First-principles data

gaseous SiCl(OSiMe3), name: chloro(trimethylsiloxo)silicon | ωB97M-V//ωB97X-D3(BJ) (remark: not checked against measurements) | adiabatic ionization energy 8.75 eV